Computed values

In4GaAs5 (space group I-4), (100) surface, 19.0 Å film
functional: DFT (LDA)
remark: doubtful: it includes the strain energy of another functional's geometry
surface energy σ: 0.9 J/m2

Sc-Ni-Al compound ScNi₅Al₄ (space group P4/mmm), (110) face, 4.1-Å-thick slab
functional: DFT-r2SCAN
surface energy σ: 1.6 J/m2

Y-Cu-Zn compound YCu₄Zn₂ (space group I4/mmm), (100) face, 6.4-Å-thick slab
functional: DFT-PBEsol
surface energy σ: 1.6 J/m2

LaRuGe₃ (lanthanum ruthenium germanide) (space group I4mm), (100) face, 6.6-Å-thick slab
functional: MACE-MPA-0 (machine-learned potential)
surface energy σ: 1.0 J/m2

ordered AlAs₀.₄Sb₀.₆ (112̄0) surface (space group R3m), 8.4-Å-thick slab
functional: DFT-PBEsol
surface energy σ: 0.6 J/m2

Ba3FeSb2O6 (space group P-3m1), (10-10) surface, 15.0 Å film
functional: DFT-PBEsol
remark: not the ground state
surface energy σ: 0.6 J/m2

Ca-Ni-Ga compound CaNiGa₂ (space group Cmcm), (001) face, 6.9-Å-thick slab
functional: DFT-r2SCAN
surface energy σ: 1.2 J/m2

ordered Ga₀.₂Al₀.₈N (001) surface (space group Immm), 14.4-Å-thick slab
functional: PET-OMAD-S (machine-learned potential)
surface energy σ: 3.3 J/m2

Co-Cu-Al compound CoCuAl₃ (space group R3m), (112̄0) face, 5.5-Å-thick slab
functional: DFT-HSE06
remark: doubtful: it includes the strain energy of another functional's geometry
surface energy σ: 1.2 J/m2

V-W compound VW (space group Cmmm), (100) face, 4.6-Å-thick slab
functional: r2SCAN+D3(BJ)-ATM
remark: doubtful: it includes the strain energy of another functional's geometry
surface energy σ: 4.1 J/m2

Pt-Ni compound Pt₂Ni (space group I4/mmm), (001) face, 22.0-Å-thick slab
functional: rVV10
surface energy σ: 1.9 J/m2

Ta3WMo (space group C2/m), (001) surface, 11.1 Å film
functional: DFT-HSE06
remark: doubtful: it includes the strain energy of another functional's geometry
surface energy σ: 3.7 J/m2